- a-Y2Si2O7, reaction Y-O + NH3 → Y-NH2 + H-O of one molecule with one Y-O bond, one selected 2.26 Å bond with a low TS and a low product, the attacked Y bonded to 8 O, the leaving O bonded to 1 Si and 2 Y at 98° and 141° to the bond: r2SCAN+rVV10 (remark: this method missed its lab check on reaction energies; a learned potential made the glass; other bonds change too; the search is unsure in glasses with a metal; the attacked bond doesn't fully break) ΔE_rxn (vs. free molecule + empty glass, negative = favourable) -0.60 eV
- cyclo[C(CHCH2)CH(O)CHCHCH](ads) + O(ads) → cyclo[C(CHCH)CH(O)CHCHCH](ads) + OH(ads) on Rh(100): optB88-vdW//rev-vdW-DF2 (remark: not checked against measurements) ΔE_rxn (species adsorbed separately) 0.02 eV